DFT results

the third transition state in the aqueous cleavage of the Si-H bond of SiH2(NH2)-H (a cluster model of hydrogen-rich nitride or polysilazane) by OH⁻, 3 further explicit waters, etchant at 1 mol/L, associative path; at this point: Si-O forms by B3LYP-D4/C-PCM => Si(central)–H(leaving) bond length 1.493 Å, magnitude of the unstable-mode frequency 145 cm⁻¹, r(Si–O, forming) 2.535 Å, ∠(forming bond, bond to LG) 76 °
the gas-phase ligand exchange RuCl4 + Si2H6 → RuHCl3 + SiH3SiH2Cl by ωB97X-D3(BJ) => length of the reacting Si–H bond in the second reactant 1.49 Å, BO_Mayer(Si–H) of the reacting bond in reactant 2 0.95, Hirshfeld charge q(Si) at the reaction centre of the second reactant 0.2 e
second transition state in the aqueous cleavage of the Si-H bond of Si(OH)-H on an edge of a ten-atom cage cut from silicon and capped with H, as on a (100) face (a cluster model of silicon) by NH2O⁻, 3 further explicit waters, etchant at 1 mol/L, associative path; at this point: Si-H breaks and 2 H transfers by B3LYP-D4/C-PCM => Si(central)–H(leaving) bond length 2.102 Å, magnitude of the unstable-mode frequency 1226 cm⁻¹
the intermediate in the aqueous cleavage of the Si-H bond of Si(OH)3-H by F⁻ with NH4⁺, 3 further explicit waters, etchant at 1 mol/L, its parts already together, associative path; at this point: adduct by B3LYP-D4/C-PCM => Si(central)–H(leaving) bond length 1.486 Å, new Si–F bond length 1.770 Å, angle of the new bond relative to the bond to the leaving group 88 °
the transition state of the gas-phase ligand exchange MoHCp(CO)3 + SiH2Cl2 → MoCpCl(CO)3 + SiH3Cl, singlet path by ωB97X-D3(BJ) => length of the developing silicon–hydrogen bond 1.51 Å, Mayer bond index for the forming Si-H bond 0.71
transition state of the gas-phase oxidative addition CuCp + SiH4 → CuH(SiH3)Cp, on the triplet potential energy surface by ωB97X-D3(BJ) => r_Si–H (breaking bond) 1.59 Å, bond order (Mayer) of the Si–H bond undergoing cleavage 0.61, length of the developing copper–silicon bond 2.42 Å, Mayer bond index for the forming Cu-Si bond 0.72, length of the developing copper–hydrogen bond 1.90 Å, Mayer bond index for the forming Cu-H bond 0.20
intermediate in the aqueous cleavage of the Si-H bond of SiH2(GeH3)-H (a cluster model of SiGe) by HF2⁻ with NH4⁺, 3 further explicit waters, etchant at 1 mol/L, its parts already together, associative path; at this point: adduct by B3LYP-D4/C-PCM => Si(central)–H(leaving) bond length 1.487 Å, new Si–F bond length 1.847 Å, angle of the new bond relative to the bond to the leaving group 89 °
first transition state in the aqueous oxidation of the Si-H bond of Si(OH)-H on an edge of a ten-atom cage cut from silicon and capped with H, as on a (100) face (a cluster model of silicon) by peracetic acid with HF, 3 further explicit waters, etchant at 1 mol/L, its parts already together, multistep oxidation; at this point: Si-O forms and 2 H transfers by B3LYP-D4/C-PCM => Si(central)–H(leaving) bond length 1.480 Å, magnitude of the unstable-mode frequency 410 cm⁻¹, r(Si–O, forming) 2.231 Å, ∠(forming bond, bond to LG) 79 °